{"compound": "gas-phase DEA reaction NbOF + e⁻ → NbF + O⁻", "method": "PBE0-D3(BJ)//ωB97X-D3(BJ)", "remark": "not checked against measurements", "thermodynamic energy threshold E_thr at 0 K [eV]": 5.89}
{"compound": "MoOCl4 adsorbed on Mo(321)", "method": "detailed balance with unit sticking on optB88-vdW//rev-vdW-DF2", "remark": "the same calculation in rev-vdW-DF2 missed its lab check on binding energies", "log10 of the desorption rate constant in s⁻¹ at 200 °C": -53.9, "log10 of the desorption rate constant in s⁻¹ at 300 °C": -41.4, "log10 of the desorption rate constant in s⁻¹ at 400 °C": -32.7}
{"compound": "individual molybdenum adatom on the surface of monolayer 1T-SnS₂", "method": "transition-state theory on rev-vdW-DF2", "remark": "the same calculation in r2SCAN+rVV10 missed its lab check on barriers; functionals disagree on its spin; the prefactor is assumed, and may be tenfold off", "hop frequency per pathway in the easiest direction at 25 °C [s⁻¹]": 4.5e-17, "hop frequency per pathway in the easiest direction at 100 °C [s⁻¹]": 4e-11, "hop frequency per pathway in the easiest direction at 250 °C [s⁻¹]": 0.00027, "hop frequency per pathway in the easiest direction at 400 °C [s⁻¹]": 1.7}
{"compound": "wurtzite-type Al₀.₆₇Sc₀.₃₃N with lanthanum substituted on 8.33% of the cation sites", "system": "(0001)-oriented film at +1% biaxial strain, single Al₂₈Sc₁₆La₄N₄₈ special quasirandom structure, monodomain", "method": "PBEsol", "remark": "not checked against measurements", "piezoelectric tensor element e33 [C/m²]": 2.81, "piezoelectric tensor element e31 [C/m²]": -0.65, "piezoelectric tensor element e15 [C/m²]": -0.36, "e31,eff of a substrate-clamped thin film [C/m²]": -2.56}
{"compound": "gas-phase DEA reaction GeH₂F₂ + e⁻ → GeH₂F + F⁻", "method": "B2GP-PLYP-D3(BJ)//ωB97X-D3(BJ)", "remark": "not checked against measurements", "thermodynamic energy threshold E_thr at 0 K [eV]": 2.18}
{"compound": "free-standing (100) slab of polar orthorhombic (Pca21) ZrO₂ with 6 cation layers", "system": "polar axis: c, supercell: 2x1, adsorbates: none", "method": "r2SCAN+rVV10", "remark": "not checked against measurements", "average bond length d_avg in cation layer 1 from the surface (mean of both sides of the slab) [Å]": 2.056, "average bond length d_avg in cation layer 2 from the surface (mean of both sides of the slab) [Å]": 2.119, "average bond length d_avg in cation layer 3 from the surface (mean of both sides of the slab) [Å]": 2.133}
{"compound": "disordered RuO₂ layer on Ru(0001), with 3.8 OH per nm² (a model of ruthenium's native oxide)", "system": "reaction OH* + BuSH → SBu* + H2O (BuSH = butanethiol), in-plane cell area 1.57 nm², pressure of the gas 10 Pa", "method": "transition-state theory on optB88-vdW//r2SCAN+rVV10", "remark": "not checked against measurements; its electronic state is in doubt; one patch of a glass that a learned potential made; other bonds change too", "Arrhenius activation energy for product desorption into the gas phase at 250 °C [eV]": 0.95, "log10 k_des (k_des in s⁻¹) for the gaseous product at 250 °C": 7.6}
{"compound": "H-terminated Ge(110)", "system": "reaction SnCl4(g) + H* → SnCl3* + HCl(g) (exchange with a surface group; the two bonds swap partners) at a surface Ge atom, surface cell area 1.36 nm²", "method": "r2SCAN+rVV10", "remark": "not checked against measurements", "adsorption energy of the reactant before it reacts (negative values mean binding) [eV]": -0.34, "reaction energy from separated reactants to separated products [eV]": -0.29, "energy of the adsorbed products relative to the separated reactants, before desorption [eV]": -0.56, "desorption energy E_des (gaseous product) [eV]": 0.27}
{"compound": "surface dissociation step CH₃OH* + * → CH₃O* + H* on Co/Si-terminated CoSi₂(110)", "method": "harmonic transition-state theory on r2SCAN+rVV10//rev-vdW-DF2", "remark": "the same calculation in rev-vdW-DF2 missed its lab check on barriers", "base-10 logarithm of the forward reaction rate constant in s⁻¹ at 200 °C": 9.2, "base-10 logarithm of the forward reaction rate constant in s⁻¹ at 300 °C": 9.8, "base-10 logarithm of the forward reaction rate constant in s⁻¹ at 400 °C": 10.2, "300 °C reverse rate constant per site at unit coverages, log10(k/s⁻¹)": -0.3, "log10 of the reactive sticking coefficient at 300 °C": -0.3}
{"compound": "two-atom system of uncharged O and Mg in free space", "system": "lowest-energy state found, separate α and β spatial orbitals", "method": "scalar-relativistic CCSD(T)", "remark": "unlike r2SCAN's", "2M_S at R = 0.125 Å": 2}
{"compound": "pristine C54 TiSi₂(001)", "system": "Ta atom (in C8H24N4Ta; bonded to 4 N, and to 2 Si of the surface) of reacted Ta(NMe2)5 (split into C8H24N4Ta (on Si and Ti) and C2H6N (on Ti)), surface coverage 0.64 nm⁻²", "method": "PBEsol ΔSCF on r2SCAN+rVV10 geometries", "remark": "its lab check passed, but had no case like this; the thin slab distorts; the surface is metastable, as it has a lower form; its calibration, in a metal, may not carry over; other products may be lower; less sure for a transition metal in a compound", "BE(Ta 4f7/2) relative to the Fermi edge with single-line experimental calibration [eV]": 23.36}
{"compound": "amorphous In-Ga-Zn-O (In:Ga:Zn = 3:1:1)", "system": "O atom (bonded to 2 In and 2 Zn; to 2 In and 1 Zn without the defect; 2.79 Å from the defect) at interstitial H (charge -1; as H on metal; nearest metals Zn at 1.7 Å, In at 1.9 Å, Zn at 2.3 Å, In at 2.7 Å and In at 3.3 Å)", "method": "r2SCAN", "remark": "not checked against measurements; a learned potential made the glass; usually not the lowest form at this charge; includes a lasting rearrangement of the glass; without the cell's charged background, about 0.2 eV higher per unit of positive charge; with the core hole its sign may differ", "ΔEB(O 1s, initial state) with respect to the pristine-film O average [eV]": -0.68, "change in the atom's initial-state O 1s binding energy on introducing the defect [eV]": -0.26}
{"compound": "Pd3S", "space_group": "Cmcm", "system": "r2SCAN structure, axes b < c < a", "method": "HSE06 + Boltzmann transport with a constant mean free path", "remark": "not checked against measurements", "transverse orbital magnetoresistance Δρ/ρ at Bλ = 100 T nm (averaged over three axes) [%]": 3.6, "transverse orbital magnetoresistance Δρ/ρ at Bλ = 1000 T nm (averaged over three axes) [%]": 68, "relative resistivity change from orbital motion in a longitudinal magnetic field, averaged over three axes at Bℓ = 100 T nm [%]": 1.7, "relative resistivity change from orbital motion in a longitudinal magnetic field, averaged over three axes at Bℓ = 1000 T nm [%]": 28}
{"compound": "one added water molecule (whole or as two hydroxyls) in amorphous InGaZnO4 of low density (5.24 g/cm³)", "system": "at a site beside a void where it rests at charge 0 as two hydroxyls, with O bonded to Zn at 2.11 Å, In at 2.19 Å, Zn at 2.23 Å, and O bonded to Zn at 1.95 Å, Zn at 1.95 Å", "method": "HSE06 (relaxed in HSE06)", "remark": "a learned potential made the glass; not checked against measurements, and a related check on crystals missed; one site in one model", "dissociation energy ΔE_diss (intact molecule → two hydroxyls) [eV]": -0.23}
{"compound": "the gas-phase ion-pair formation e⁻ + MoSCl3 → MoSCl2⁺ + Cl⁻ + e⁻", "method": "B2GP-PLYP-D3(BJ)//ωB97X-D3(BJ)", "remark": "not checked against measurements; spin-contaminated", "thermodynamic energy threshold E_thr at 0 K [eV]": 8.74}
{"compound": "a-In-Ga-O (cation ratio In:Ga = 3:1)", "system": "In atom (neighbours O at 2.01, 2.05, 2.10 and 2.18 Å; nearest metal In at 3.25 Å; 2.27 Å from the defect) at an O vacancy (charge +1; the missing O was bonded to 4 In; nearest metals In at 2.2 Å, In at 2.3 Å, In at 2.3 Å, In at 2.4 Å and In at 3.6 Å)", "method": "HSE06 on r2SCAN geometries", "remark": "a learned potential made the glass; it may ionize in a larger cell; this form is never the stable one in HSE06", "s-orbital spin population in the atom's PAW sphere [electrons]": 0.016, "p-electron spin moment of the atom within its PAW sphere [electrons]": 0.012, "d-projected spin population within the atomic PAW sphere [electrons]": 0.007}
{"compound": "a free-standing (001) film of 6 cation layers cut from monoclinic (P21/c) Hf0.5Zr0.5O2", "system": "Hf and Zr in alternate planes, in-plane lattice relaxed, with areas as cut, bare", "method": "one-shot HSE06 on r2SCAN+rVV10 orbitals and geometries", "remark": "not checked against measurements; the film left that phase as it relaxed, and what it became depends on the search", "surface excess energy per unit area relative to the parent crystal, averaged over both sides [J m-2]": 1.051, "relative energy with the bulk monoclinic (P21/c) phase set to zero [meV per cation]": 291.0}
{"compound": "substitutional F on the O site in amorphous In-Ga-O (In:Ga = 1:2)", "system": "O site originally coordinated by Ga (1.84 Å) and two In (2.11 and 2.19 Å)", "method": "HISS", "remark": "a learned potential made the glass; not checked against measurements; one site in one model", "reaction energy ΔE for V_O (charge 0) + ½F₂ → filled site (charge +1) with EF at the conduction band minimum (negative if favourable) [eV]": -3.97, "reaction energy ΔE for V_O (charge +2) + ½F₂ → filled site (charge +1) with EF at the conduction band minimum (negative if favourable) [eV]": -6.06}
{"compound": "Al-rich antiphase boundary on (1 0 0) with displacement vector 1/2[1 -1 0] in L12 Al3Sc", "method": "RPBE", "remark": "not checked against measurements", "APB energy, Al-rich limit (μ_Al of elemental Al) [J m-2]": 0.312}
{"compound": "SiH₂CH₃(ads) → CH₃(ads) + SiH₂(ads) on RhSi(011) with Si termination, MnP structure type, axes b < a < c", "method": "RPBE//rev-vdW-DF2", "intrinsic activation energy of the surface step, from the adsorbed reactant [eV]": 0.85}
{"compound": "two-atom system of uncharged O and Os in free space", "system": "collision treated classically, repulsive wall only, lowest state found, as a function of relative translational energy", "method": "scalar-relativistic CCSD(T)", "remark": "not checked against measurements", "momentum-transfer cross section at 100 eV [Å²]": 2.70, "momentum-transfer cross section at 300 eV [Å²]": 1.73, "momentum-transfer cross section at 1000 eV [Å²]": 0.931, "momentum-transfer cross section at 3000 eV [Å²]": 0.455}
{"compound": "C14 LaOs₂", "system": "relaxed using the r2SCAN functional", "method": "LAK + Boltzmann transport with a constant mean free path", "remark": "not checked against measurements", "transverse orbital magnetoresistance Δρ/ρ at Bλ = 100 T nm (averaged over three axes) [%]": 2.4, "transverse orbital magnetoresistance Δρ/ρ at Bλ = 1000 T nm (averaged over three axes) [%]": 53, "relative resistivity change from orbital motion in a longitudinal magnetic field, averaged over three axes at Bℓ = 100 T nm [%]": 0.84, "relative resistivity change from orbital motion in a longitudinal magnetic field, averaged over three axes at Bℓ = 1000 T nm [%]": 11}
{"compound": "hydroxylated h-La₂O₃(0001) with 10.0 OH nm⁻²", "system": "C atom (in C6H18HfN3; bonded to 3 H and N; one of 6 alike) of the adsorbed product of the step O-H* + Hf(NMe2)4 → O-Hf(NMe2)3* + HNMe2, surface coverage 0.83 nm⁻²", "method": "PBEsol ΔSCF on r2SCAN+rVV10 geometries", "remark": "not checked against measurements; one of several forms of this termination; the surface is metastable, as it has a lower form; the product may have lower forms; a little less sure, as it converged slowly", "C 1s core-electron binding energy shift (ΔCEBE) relative to C coordinated by 3 H and one N in the free TDMAH molecule [eV]": -2.10}
{"compound": "aqueous-phase reaction Ge(GeH₃)(SiH₃)(OH)-GeH₃ + OH⁻ (Ge–Ge cleavage, SiGe cluster model)", "system": "with 3 extra explicit water molecules and 1 M etchant, via an associative route", "method": "B3LYP-D4/C-PCM", "remark": "this method missed its lab check; ωB97M-V's barriers for Ge and SiGe are far above those from measured etch rates", "free energy difference at 25 °C between the two points that fix the ωB97M-V barrier (upper minus lower) [kJ/mol]": 88.8}